Calculated properties

formula, space group, case, theory, remark, average electron effective mass [m₀]
C₂₈H₂₂O₂S₄, P2₁/c, under an applied pressure of 0.5 GPa, r²SCAN+rVV10, -, 2.48
Se₂S, P2₁, under an applied pressure of 2 GPa, MN15-L, doubtful, 0.50
Zn2Sb2O7, C2/m, -1.2% uniaxial strain along [001], HSE06 hybrid DFT, -, 0.30
ordered HfS₁.₅Se₀.₅, -, 2D sheet, GLLB-SC, -, 0.44